Task: estimate the HSEsol result for Sr3CaSe4 [Pm-3m] (remark: doubtful: it includes the strain energy of another functional's geometry).
Answer: alloy formation enthalpy from the Fm-3m parent compounds SrSe and CaSe 19.02 meV atom⁻¹